Calculated properties

| formula | system | method | remark | segregation energy from an interstitial site in bulk MoSi2 (negative if bound) (most stable site) [eV] |
|---|---|---|---|---|
| interstitial O at the coincidence interface of tetragonal MoSi2(110) with N-terminated TiN(111) | one solute atom per 0.71 nm², matched at 4:9 surface cells, rotated by 0.1°, TiN strained by 0.9% and 0.6% | RPBE | not checked against measurements; an idealized interface, with no sites tried inside the TiN | -3.27 |
| interstitial F at the coincidence interface of tetragonal MoSi2(110) with Ti(0001) | one solute atom per 0.71 nm², matched at 4:9 surface cells, rotated by 0.1°, Ti strained by 2.8% and 2.5% | RPBE | not checked against measurements; an idealized interface, with no sites tried inside the Ti | -5.64 |
| C11b MoSi2 (114)[1-10] symmetric tilt grain boundary containing interstitial N | areal solute density 1/0.81 nm⁻² | PBEsol | not checked against measurements | -2.25 |